According to sX-LDA, LaAgSe in P4/nmm has a calculated band gap of 0.00 eV.
According to WC, Cu₂BiScSe₄ in I-42m, No. 121 has a calculated band gap of 0.78 eV.
According to r2SCAN+D4, GaAl₂Sb₃ in P6₃mc, No. 186 has a calculated band gap of 0.80 eV.
According to GGA-PBEsol, In3Bi3Se7S in R3m has a calculated band gap of 0.00 eV.
At the rVV10 level, C₆H₆In₂F₂O₄ in P-1, No. 2 (2 GPa) shows a calculated band gap of 3.14 eV.
At the MVS level, V₂RhAuNi₈ in P-4m2, No. 115 shows a calculated band gap of 0.00 eV.
At the GW (G₀W₀@PBE) level, GeClI in Pnma, No. 62 shows a calculated band gap of 3.56 eV.
According to PBEsol+D3(BJ), SnCd₃S₄ in Pm, No. 6 has a calculated band gap of 0.77 eV.